DFT results

- Ru(C2H5)Cp(CO)2* → Ru(CH3CH)Cp(CO)2* + H* on Ru(10-15) precovered with 4.1 C2H5 per nm², supercell area of 1.69 nm²: RPBE//rev-vdW-DF2 (remark: any barrier to entering the layer is left out) TS energy vs. gas-phase reactant 1.15 eV
- MoCl5(ads) → MoCl4(ads) + Cl(ads) on Mo(110) at a CO precoverage of 5.3 nm⁻², supercell area of 1.12 nm²: optB88-vdW//rev-vdW-DF2 (remark: the same calculation in rev-vdW-DF2 missed its lab check on clean surfaces' barriers; any barrier to entering the layer is left out) TS energy vs. gas-phase reactant -5.58 eV
- IrCl(CO)3* → IrCl(CO)2* + CO* on Ir(111) precovered with 15.5 Zn atoms/nm², supercell area of 1.03 nm²: RPBE//rev-vdW-DF2 (remark: the barrier may be too high, as the path starts above the reactants' lowest state; the path may rise further; only an estimate, as no saddle converged; further bonds break past the saddle) TS energy vs. gas-phase reactant 0.73 eV